{"formula": "AlN(10-10) (clean surface)", "case": "surface Al atom (bonded to 3 N, and to C of the adsorbate; level with the adsorbate-free surface's top heavy atom) beside intact adsorbed hexafluorobutadiene, coverage = 1.08/nm2", "xc": "r2SCAN on r2SCAN+rVV10 geometries", "remark": "at best metastable, as a reacted form is lower", "Bader charge of Al (ground state) [e]": 2.37, "Bader charge of Al (with the core hole, counting its charge) [e]": 2.52}